Calculated properties

Crystal; Case; Theory; Remark; Result
amorphous SiO2 on (-201) β-Ga2O3; "O atom (bonded to 3 Si at 1.77 to 1.79 Å; 4.8 Å from the defect's centre; 4.2 Å into the amorphous SiO2 from the interface) at an O vacancy (charge +2; 1.3 Å into the amorphous SiO2 from the interface) in a stack"; r2SCAN ΔSCF on HSE06 geometries; "atoms' shifts narrowly missed their lab check; one small model of the interface; includes a wider rearrangement of the stack; atoms move off their sites; includes this model's interface dipole"; ΔEB(O 1s) relative to the mean line in defect-free β-Ga2O3 4.10 eV
bare Si(100) in the p(2×2) buckled-dimer reconstruction; O atom (bonded to H and C) of intact adsorbed phenol, θ = 0.85 nm⁻²; HSE06 ΔSCF on r2SCAN+rVV10 geometries; not checked against measurements; core-level O 1s binding-energy shift (relative to O bonded to H and C in gaseous phenol) -1.03 eV
amorphous In2O3; "O atom (of a hydroxyl; neighbours In at 2.23 Å (which has 6 O), In at 2.38 Å (5 O), In at 2.59 Å (5 O); H at 0.986 Å; 0.99 Å from the defect) at interstitial H (charge -1; as a hydroxyl; nearest metals In at 2.5 Å, In at 2.6 Å, In at 2.8 Å, In at 2.9 Å and In at 3.0 Å)"; HSE06 ΔSCF on r2SCAN geometries; "a learned potential made the glass; it may ionize in a larger cell; metals trap two of the electrons, and in HSE06 such forms are almost never as stable as charge +1; includes a lasting rearrangement of the glass; without the cell's charged background, about 0.2 eV higher per unit of positive charge"; ΔBE(O 1s) relative to the O mean in the defect-free film 0.70 eV
amorphous HfO2/amorphous InGaZn4O7 heterostructure; "O atom (bonded to 1 H at 1.00 Å and 2 Hf at 2.07 to 2.21 Å; bonded to the added H; 2.2 Å into the amorphous HfO2 from the interface) at an O vacancy with added 2 H (charge +4; 1.8 Å into the amorphous HfO2 from the interface) in a stack"; PBEsol ΔSCF on HSE06 geometries; "atoms' shifts narrowly missed their lab check; one small model of the interface; includes a wider rearrangement of the stack; the passivant doesn't stay bonded at the defect"; "O 1s BE shift (reference: mean peak position inside the amorphous HfO2, defect absent) 2.12 eV; initial-state (IS) core-level shift ΔEIS of O 1s, with the mean binding energy inside the defect-free amorphous HfO2 taken as zero 1.47 eV; final-state term in ΔEB(O 1s), taking the interior mean of the defect-free amorphous HfO2 as zero 0.65 eV"
monoclinic HfO2(001) on amorphous SiO2; "O atom (bonded to 2 Si at 1.59 to 1.60 Å with an angle of 155°; 2.5 Å from the defect's centre; 2.1 Å into the amorphous SiO2 from the interface) at interstitial H (charge -1; 4.1 Å into the amorphous SiO2 from the interface) in a stack"; HSE06 ΔSCF; "atoms' shifts narrowly missed their lab check; one small model of the interface; includes this model's interface dipole"; ΔEB(O 1s) relative to the average inside defect-free monoclinic HfO2 0.95 eV
Hf0.5Zr0.5O2/SiO2 on a (001)-oriented silicon substrate; "O atom (bonded to 3 Zr at 2.04 to 2.48 Å; 2.4 Å from the defect's centre; 3.7 Å into the amorphous Hf0.5Zr0.5O2 from the SiO2/Hf0.5Zr0.5O2 interface nearest the channel's lower face) at an O vacancy (charge 0; 2.8 Å into the amorphous Hf0.5Zr0.5O2 from the SiO2/Hf0.5Zr0.5O2 interface nearest the channel's lower face) in a stack"; HSE06 ΔSCF; "atoms' shifts narrowly missed their lab check; one small model of the interface; includes this model's interface dipole"; ΔBE of O 1s (reference: mean line inside the a-SiO2 on top of the channel, defect absent) -1.71 eV
m-HfO2(010) with TiN(001) top and bottom electrodes and 3.7 additional O atoms per nm²; "O atom (bonded to 3 Hf at 2.01 to 2.15 Å; 2.7 Å from the defect's centre; 4.3 Å into the monoclinic HfO2(010) from the electrode's outer plane) at N on O's site (2.1 Å into the monoclinic HfO2(010) from the electrode's outer plane) in a stack"; r2SCAN ΔSCF; "atoms' shifts narrowly missed their lab check; one small model of the interface"; defect-induced shift in the O 1s binding energy of the same atom -0.18 eV
clean monoclinic ZrO2(-111) surface; "O atom (in C12H10Co2O6; bonded to C, and to Zr of the surface; O-C 1.24 Å, O-surface Zr 2.22 Å) of reacted dicobalt hexacarbonyl tert-butylacetylene (rearranged), θ = 0.75 nm⁻²"; HSE06 ΔSCF on r2SCAN+rVV10 geometries; "not checked against measurements; other products may be lower"; core-level O 1s binding-energy shift (relative to O bonded to C in gaseous CCTBA) -2.83 eV
amorphous gallium zinc oxide with an atomic Ga:Zn ratio of 1:1; "O atom (neighbours Ga at 1.91 Å (which has 4 O), Zn at 1.92 Å (4 O), Zn at 1.98 Å (4 O), Zn at 2.17 Å (4 O); 3.84 Å from the defect) at an O vacancy (charge 0; the missing O was bonded to 2 Ga and 1 Zn; nearest metals Ga at 1.5 Å, Ga at 1.7 Å, Ga at 3.5 Å, Ga at 3.6 Å and Zn at 3.6 Å)"; LAK ΔSCF on r2SCAN geometries; "not checked against measurements; a learned potential made the glass; includes a lasting rearrangement of the glass"; ΔBE(O 1s) relative to the O mean in the defect-free film -0.24 eV
amorphous indium gallium oxide with an atomic In:Ga ratio of 1:2; "O atom (neighbours Ga at 1.85 Å (which has 4 O), Ga at 1.93 Å (5 O), Ga at 1.93 Å (5 O); 3.09 Å from the defect) at an O vacancy (charge 0; the missing O was bonded to 3 Ga; nearest metals Ga at 1.6 Å, Ga at 1.7 Å, Ga at 2.3 Å, Ga at 2.9 Å and Ga at 3.1 Å)"; LAK ΔSCF on r2SCAN geometries; "not checked against measurements; a learned potential made the glass"; ΔBE(O 1s) relative to the O mean in the defect-free film 0.19 eV
bare W(110); "O atom (in C5H13O2Si; bonded to C and Si, and to W of the surface; one of 2 alike) of reacted Si(nPr)(OMe)3 (split into C5H13O2Si (on W) and CH3O (on W)), coverage 0.67 per nm²"; PBEsol ΔSCF on r2SCAN+rVV10 geometries; "not checked against measurements; other products may be lower"; core-level O 1s binding-energy shift (relative to O bonded to C and Si in gaseous Si(nPr)(OMe)3, after adding the adsorbate-free surface's work function) -0.41 eV
amorphous In-Ga-Zn oxide (In:Ga:Zn = 1:3:6); "O atom (neighbours Ga at 1.91 Å (which has 4 O), Zn at 1.92 Å (3 O), Zn at 2.07 Å (4 O), Zn at 2.39 Å (5 O); 2.42 Å from the defect) at an O vacancy holding one H (charge +1; as H on metal; the missing O was bonded to 1 Ga and 3 Zn; nearest metals Ga at 1.7 Å, Zn at 2.0 Å, Zn at 2.1 Å, Zn at 2.6 Å and Zn at 3.4 Å)"; LAK ΔSCF on r2SCAN geometries; "not checked against measurements; a learned potential made the glass; without the cell's charged background, about 0.2 eV higher per unit of positive charge"; ΔBE(O 1s) relative to the O mean in the defect-free film 0.09 eV